When an O atom (bonded to 4 In at 2.12 to 2.42 Å) in am-In₂O₃ (defect-free, quenched sample 6) is calculated with LAK on r²SCAN geometries (remark: such values missed their lab check; a learned potential made the glass), the ¹⁷O NMR quadrupolar coupling parameter C_Q is 1.58 MHz.

When an O atom (bonded to 1 In and 2 Ga; 2.82 Å from the defect) at an O vacancy holding one H (charge -1; as H on metal; the missing O was bonded to 3 Ga; nearest metals Ga at 1.5 Å, Ga at 2.1 Å, Ga at 2.4 Å, Ga at 3.7 Å and Ga at 3.8 Å) in a-In–Ga–Zn–O with cation ratio In:Ga:Zn = 1:4:1 is calculated with HSE06 on r²SCAN geometries (remark: such values missed their lab check; a learned potential made the glass; metals trap two of the electrons, and in HSE06 such forms are almost never as stable as charge +1), the ¹⁷O NMR quadrupolar coupling parameter C_Q is 5.44 MHz.

When an O atom (bonded to 2 In and 1 Ga; to 3 In and 1 Ga without the defect; 2.90 Å from the defect) at an O vacancy holding one H (charge +1; as H on metal; the missing O was bonded to 3 In; nearest metals In at 2.1 Å, In at 2.2 Å, In at 2.2 Å, In at 3.0 Å and In at 3.5 Å) in amorphous In-Ga-Zn oxide (In:Ga:Zn = 4:1:1) is calculated with LAK on r²SCAN geometries (remark: such values missed their lab check; a learned potential made the glass; the sign means little, as η is near 1), the ¹⁷O NMR quadrupolar coupling parameter C_Q is -3.14 MHz.

We ran LAK on r²SCAN geometries on an O atom (bonded to 2 In and 1 Ga at 1.81 to 2.16 Å) in a-In–Ga–Zn–O with cation ratio In:Ga:Zn = 5:1:3 (defect-free, quenched sample 5) (remark: such values missed their lab check; a learned potential made the glass) and found that its ¹⁷O NMR quadrupolar coupling parameter C_Q is 4.98 MHz.

When an O atom (bonded to 3 Ga at 1.81 to 1.91 Å) in amorphous In-Ga oxide (In:Ga = 1:2) (defect-free, quenched sample 7) is calculated with LAK on r²SCAN geometries (remark: such values missed their lab check; a learned potential made the glass), the ¹⁷O NMR quadrupolar coupling parameter C_Q is 4.34 MHz.

When an O atom (bonded to 3 In at 2.04 to 2.14 Å) in amorphous oxide of In and Ga in the atomic ratio 2:1 (defect-free, quenched sample 6) is calculated with r²SCAN with semicore states (remark: such values missed their lab check; a learned potential made the glass), the ¹⁷O NMR quadrupolar coupling parameter C_Q is 5.93 MHz.

When an O atom (bonded to 1 In, 1 Ga and 2 Zn; 2.82 Å from the defect) at interstitial H (charge +1; as a hydroxyl; nearest metals Zn at 2.4 Å, Ga at 2.5 Å, Zn at 2.5 Å, In at 2.9 Å and In at 3.1 Å) in a-In–Ga–Zn–O with cation ratio In:Ga:Zn = 3:2:1 is calculated with LAK on r²SCAN geometries (remark: such values missed their lab check; a learned potential made the glass), the ¹⁷O NMR quadrupolar coupling parameter C_Q is -2.90 MHz.

We ran HSE06 on r²SCAN geometries on an O atom (bonded to 2 In and 1 Zn; 3.18 Å from the defect) at interstitial H (charge +1; as a hydroxyl; nearest metals Ga at 2.5 Å, In at 2.6 Å, In at 2.6 Å, In at 2.8 Å and Zn at 3.2 Å) in amorphous In-Ga-Zn oxide (In:Ga:Zn = 2:3:1) (remark: such values missed their lab check; a learned potential made the glass; includes a lasting rearrangement of the glass) and found that its ¹⁷O NMR quadrupolar coupling parameter C_Q is 6.58 MHz.

When an O atom (bonded to 1 Ga and 2 Zn; 2.88 Å from the defect) at interstitial H (charge -1; as a hydroxyl; nearest metals Ga at 2.4 Å, Ga at 2.6 Å, Zn at 2.6 Å, Zn at 2.8 Å and Zn at 3.0 Å) in amorphous oxide of Ga and Zn in the atomic ratio 1:2 is calculated with LAK on r²SCAN geometries (remark: such values missed their lab check; a learned potential made the glass; metals trap two of the electrons, and in HSE06 such forms are almost never as stable as charge +1), the ¹⁷O NMR quadrupolar coupling parameter C_Q is 4.64 MHz.

We ran LAK on r²SCAN geometries on an O atom (bonded to 2 In, 1 Ga and 1 Zn at 1.87 to 2.26 Å) in a-In–Ga–Zn–O with cation ratio In:Ga:Zn = 10:1:1 (defect-free, quenched sample 7) (remark: such values missed their lab check; a learned potential made the glass) and found that its ¹⁷O NMR quadrupolar coupling parameter C_Q is -1.07 MHz.

We ran HSE06 on r²SCAN geometries on an O atom (bonded to 2 Ga and 1 Zn; to 2 Ga and 2 Zn without the defect; 2.65 Å from the defect) at an O vacancy with one H 2.1 Å away (charge -1; as H on metal; the missing O was bonded to 2 In, 1 Ga and 1 Zn; the metals nearest to the vacant site are In at 1.3 Å, In at 2.1 Å, Ga at 2.3 Å, Zn at 2.7 Å and Ga at 3.4 Å) in amorphous InGaZnO₄ cooled from the melt at 3 K/ps (remark: such values missed their lab check; a learned potential made the glass; metals trap two of the electrons, and in HSE06 such forms are almost never as stable as charge +1) and found that its ¹⁷O NMR quadrupolar coupling parameter C_Q is 4.79 MHz.

When an O atom (bonded to 3 In at 2.04 to 2.09 Å) (the higher in coupling of 2 such) in amorphous In-Zn oxide (In:Zn = 2:1) (defect-free, quenched sample 3) is calculated with r²SCAN with semicore states (remark: such values missed their lab check; a learned potential made the glass), the ¹⁷O NMR quadrupolar coupling parameter C_Q is 6.22 MHz.

We ran HSE06 on r²SCAN geometries on an O atom (bonded to 2 Ga and 2 Zn; 3.52 Å from the defect) at interstitial H (charge -1; as a hydroxyl; nearest metals Ga at 2.4 Å, Ga at 2.5 Å, Ga at 2.6 Å, Ga at 2.6 Å and Ga at 2.9 Å) in amorphous oxide of Ga and Zn in the atomic ratio 5:1 (remark: such values missed their lab check; a learned potential made the glass; metals trap two of the electrons; includes a lasting rearrangement of the glass) and found that its ¹⁷O NMR quadrupolar coupling parameter C_Q is 2.61 MHz.

When an O atom (of a hydroxyl; neighbours Zn at 2.05 Å (which has 4 O), In at 2.16 Å (5 O), In at 2.51 Å (6 O); H at 0.988 Å; 0.99 Å from the defect) at two interstitial H from a split H2 (charge 0; as one H on metal and a hydroxyl; the metals nearest to either H are Zn at 1.7 Å, Zn at 1.8 Å, Zn at 2.2 Å, In at 2.6 Å and In at 2.8 Å) in a-In–Ga–Zn–O with cation ratio In:Ga:Zn = 2:1:3 is calculated with LAK on r²SCAN geometries (remark: such values missed their lab check; a learned potential made the glass), the ¹⁷O NMR quadrupolar coupling parameter C_Q is -4.89 MHz and the asymmetry parameter of the nuclear quadrupole interaction is 0.39.

When an O atom (neighbours Ga at 1.88 Å (which has 5 O), Ga at 1.89 Å (4 O), Ga at 1.95 Å (4 O); 2.91 Å from the defect) at an O vacancy (charge 0; the missing O was bonded to 3 Ga; nearest metals Ga at 2.1 Å, Ga at 2.1 Å, Ga at 2.3 Å, Ga at 3.0 Å and Ga at 3.2 Å) in amorphous Ga2O3 is calculated with r2SCAN meta-GGA (remark: such values missed their lab check; a learned potential made the glass), the ¹⁷O NMR quadrupolar coupling parameter C_Q is 4.51 MHz and the asymmetry parameter of the nuclear quadrupole interaction is 0.45.

We ran r2SCAN meta-GGA on an O atom (bonded to 1 Ga and 3 Zn; 3.09 Å from the defect) at an O vacancy holding one H (charge +1; as H on metal; the missing O was bonded to 1 Ga and 2 Zn; nearest metals Zn at 1.6 Å, Zn at 1.9 Å, Ga at 2.8 Å, Ga at 3.2 Å and Ga at 3.4 Å) in amorphous oxide of Ga and Zn in the atomic ratio 1:1 (remark: such values missed their lab check; a learned potential made the glass; includes a lasting rearrangement of the glass) and found that its ¹⁷O NMR quadrupolar coupling parameter C_Q is -2.45 MHz and its asymmetry parameter of the nuclear quadrupole interaction is 0.51.

We ran r²SCAN with semicore states on an O atom (bonded to 1 In and 2 Ga at 1.79 to 2.10 Å) in amorphous oxide of In and Ga in the atomic ratio 1:5 (defect-free, quenched sample 6) (remark: such values missed their lab check; a learned potential made the glass) and found that its ¹⁷O NMR quadrupolar coupling parameter C_Q is 4.77 MHz.

We ran r2SCAN meta-GGA on an O atom (of a hydroxyl; neighbours Ga at 1.87 Å (which has 4 O), In at 2.17 Å (6 O); H at 0.983 Å; 0.98 Å from the defect) at interstitial H (charge +1; as a hydroxyl; nearest metals Ga at 2.3 Å, In at 2.6 Å, In at 2.8 Å, Ga at 3.1 Å and In at 3.2 Å) in a-In–Ga–Zn–O with cation ratio In:Ga:Zn = 2:1:1 (remark: such values missed their lab check; a learned potential made the glass; includes a lasting rearrangement of the glass) and found that its ¹⁷O NMR quadrupolar coupling parameter C_Q is 6.43 MHz and its asymmetry parameter of the nuclear quadrupole interaction is 0.70.

When an O atom (bonded to 2 Ga and 1 Zn at 1.82 to 1.99 Å) in a-In–Ga–Zn–O with cation ratio In:Ga:Zn = 3:1:1 (defect-free, quenched sample 6) is calculated with LAK on r²SCAN geometries (remark: such values missed their lab check; a learned potential made the glass), the ¹⁷O NMR quadrupolar coupling parameter C_Q is 3.78 MHz.

When an O atom (bonded to 2 In and 2 Zn; 2.93 Å from the defect) at an O vacancy holding two H (charge 0; as two H on metals; the missing O was bonded to 4 Zn; nearest metals Zn at 1.9 Å, Zn at 1.9 Å, Zn at 1.9 Å, Zn at 2.2 Å and Ga at 3.5 Å) in amorphous In-Ga-Zn oxide (In:Ga:Zn = 5:1:6) is calculated with r2SCAN meta-GGA (remark: such values missed their lab check; a learned potential made the glass), the ¹⁷O NMR quadrupolar coupling parameter C_Q is -1.63 MHz and the asymmetry parameter of the nuclear quadrupole interaction is 0.49.

When an O atom (neighbours Ga at 1.80 Å (which has 4 O), Ga at 1.86 Å (4 O), Zn at 2.05 Å (5 O); 3.01 Å from the defect) at an O vacancy (charge 0; the missing O was bonded to 1 In and 2 Ga; nearest metals Ga at 1.8 Å, In at 1.8 Å, Ga at 2.8 Å, Ga at 3.3 Å and Zn at 3.3 Å) in amorphous In-Ga-Zn oxide (In:Ga:Zn = 1:3:2) is calculated with HSE06 on r²SCAN geometries (remark: such values missed their lab check; a learned potential made the glass), the ¹⁷O NMR quadrupolar coupling parameter C_Q is -4.61 MHz and the asymmetry parameter of the nuclear quadrupole interaction is 0.80.

When an O atom (bonded to 3 In and 1 Ga; 3.29 Å from the defect) at an O vacancy holding two H (charge 0; as two H on metals; the missing O was bonded to 2 In, 1 Ga and 1 Zn; nearest metals In at 2.0 Å, In at 2.2 Å, Ga at 2.3 Å, Zn at 2.8 Å and Ga at 3.3 Å) in amorphous In-Ga-Zn oxide (In:Ga:Zn = 3:1:2) is calculated with HSE06 on r²SCAN geometries (remark: such values missed their lab check; a learned potential made the glass; includes a lasting rearrangement of the glass; the sign means little, as η is near 1), the ¹⁷O NMR quadrupolar coupling parameter C_Q is 3.73 MHz.

We ran r²SCAN with semicore states on an O atom (bonded to 2 Ga and 1 Zn at 1.85 to 2.00 Å) in amorphous In-Ga-Zn oxide (In:Ga:Zn = 1:3:6) (defect-free, quenched sample 5) (remark: such values missed their lab check; a learned potential made the glass) and found that its ¹⁷O NMR quadrupolar coupling parameter C_Q is 4.45 MHz.

When an O atom (bonded to 4 In; 3.56 Å from the defect) at an O vacancy holding one H (charge -1; as H on metal; the missing O was bonded to 4 In; nearest metals In at 2.0 Å, In at 2.1 Å, In at 2.3 Å, In at 2.4 Å and In at 3.8 Å) in amorphous In-Ga oxide (In:Ga = 1:1) is calculated with LAK on r²SCAN geometries (remark: such values missed their lab check; a learned potential made the glass; it may ionize in a larger cell; metals trap two of the electrons, and in HSE06 such forms are almost never as stable as charge +1), the ¹⁷O NMR quadrupolar coupling parameter C_Q is 2.03 MHz.

We ran HSE06 on r²SCAN geometries on an O atom (bonded to 1 Ga and 3 Zn; 3.39 Å from the defect) at an O vacancy (charge 0; the missing O was bonded to 3 Ga; nearest metals Ga at 1.4 Å, Ga at 2.2 Å, Ga at 2.8 Å, Zn at 3.3 Å and Ga at 3.3 Å) in amorphous oxide of Ga and Zn in the atomic ratio 2:1 (remark: such values missed their lab check; a learned potential made the glass) and found that its ¹⁷O NMR quadrupolar coupling parameter C_Q is -2.29 MHz.

When an O atom (bonded to 1 In and 3 Zn; 2.71 Å from the defect) at an O vacancy holding two H (charge 0; as two H on metals; the missing O was bonded to 1 In and 3 Zn; nearest metals Zn at 1.9 Å, Zn at 2.0 Å, In at 2.1 Å, Zn at 2.7 Å and Zn at 2.9 Å) in amorphous oxide of In and Zn in the atomic ratio 1:2 is calculated with r2SCAN meta-GGA (remark: such values missed their lab check; a learned potential made the glass), the ¹⁷O NMR quadrupolar coupling parameter C_Q is 2.52 MHz and the asymmetry parameter of the nuclear quadrupole interaction is 0.21.

We ran LAK on r²SCAN geometries on an O atom (bonded to 1 In and 3 Zn; 3.34 Å from the defect) at interstitial H (charge +1; as a hydroxyl; nearest metals Zn at 2.5 Å, Zn at 2.6 Å, In at 2.8 Å, In at 2.8 Å and In at 3.2 Å) in a-In–Ga–Zn–O with cation ratio In:Ga:Zn = 2:1:2 (remark: such values missed their lab check; a learned potential made the glass; includes a lasting rearrangement of the glass) and found that its ¹⁷O NMR quadrupolar coupling parameter C_Q is -2.72 MHz.

We ran HSE06 on r²SCAN geometries on an O atom (bonded to 1 In and 2 Zn; to 1 In and 3 Zn without the defect; 2.85 Å from the defect) at an O vacancy holding one H (charge -1; as H on metal; the missing O was bonded to 1 In and 3 Zn; nearest metals Zn at 1.6 Å, Zn at 1.9 Å, In at 2.1 Å, Zn at 2.5 Å and Zn at 3.1 Å) in amorphous oxide of In and Zn in the atomic ratio 1:5 (remark: such values missed their lab check; a learned potential made the glass; it may ionize in a larger cell; metals trap two of the electrons, and in HSE06 such forms are almost never as stable as charge +1) and found that its ¹⁷O NMR quadrupolar coupling parameter C_Q is 4.50 MHz.

When an O atom (bonded to 3 In; to 2 In and 1 Zn without the defect; 3.43 Å from the defect) at an O vacancy (charge +2; the missing O was bonded to 4 In; nearest metals In at 1.8 Å, In at 2.4 Å, In at 2.9 Å, In at 3.0 Å and Zn at 3.2 Å) in amorphous In-Zn oxide (In:Zn = 5:1) is calculated with LAK on r²SCAN geometries (remark: such values missed their lab check; a learned potential made the glass), the ¹⁷O NMR quadrupolar coupling parameter C_Q is 3.61 MHz.

When an O atom (bonded to 4 Zn; 3.46 Å from the defect) at interstitial H (charge -1; as H on metal; nearest metals Zn at 1.6 Å, In at 1.9 Å, Zn at 2.4 Å, Zn at 3.1 Å and Zn at 3.4 Å) in amorphous In-Zn oxide (In:Zn = 1:3) is calculated with HSE06 on r²SCAN geometries (remark: such values missed their lab check; a learned potential made the glass; usually not the lowest form at this charge), the ¹⁷O NMR quadrupolar coupling parameter C_Q is 1.57 MHz.

When an O atom (bonded to 2 In and 2 Zn; 2.60 Å from the defect) at an O vacancy (charge 0; the missing O was bonded to 1 In and 2 Ga; nearest metals Ga at 1.5 Å, Ga at 1.8 Å, In at 2.9 Å, In at 2.9 Å and Zn at 3.2 Å) in a-In–Ga–Zn–O with cation ratio In:Ga:Zn = 1:2:1 is calculated with HSE06 on r²SCAN geometries (remark: such values missed their lab check; a learned potential made the glass), the ¹⁷O NMR quadrupolar coupling parameter C_Q is 2.78 MHz.